one oxygen atom introduced into the amorphous WSi2 structure, one model cell, saddle point controlling the easiest unbounded migration path, neighbouring Si (1.71, 1.97 Å) and W (2.24 Å), no ZPE
functional: PBEsol on rescaled r2SCAN geometries
remark: not checked against measurements; the glass itself settled at a saddle, which makes this unsure; for H in metallic glasses such barriers are mostly above the measured ones; a learned potential made the glass
activation energy of permeation (per atom, from triplet O2 gas): -0.65 eV

an extra Cl atom in amorphous Ru70Ta30, in one cell, at the highest saddle of the easiest endless path, with nearby atoms Ru 2.22, Ta 2.30, Ta 2.42, Ru 2.44, Ru 2.61, Ta 2.77, Ta 2.79 Å away, without zero-point energy
functional: RPBE on rescaled r2SCAN geometries
remark: not checked against measurements; for H in metallic glasses such barriers are mostly above the measured ones; a learned potential made the glass
activation energy of permeation (per atom, from Cl2 gas): 3.40 eV